With HSE06 hybrid DFT, we obtain for Bi2PdZrO6 [C2, no. 5] a calculated Eg^dir of 2.78 eV, a calculated Eg^SOC of 2.47 eV and a calculated lowest direct energy gap with spin–orbit effects of 2.63 eV.
Calculations on C10H14 [P2_1/c, no. 14] with r2SCAN+rVV10 yield a calculated Eg^dir of 4.04 eV.
Calculations on RbLiBrCl [Cmcm, no. 63] with HSE06 hybrid DFT yield a calculated Eg^dir of 5.98 eV and a calculated Eg^SOC of 5.91 eV.
With HSE06 hybrid DFT, we obtain for ScGaAl2S6 [C2/c, no. 15] a calculated Eg^dir of 2.35 eV and a calculated Eg^SOC of 2.20 eV.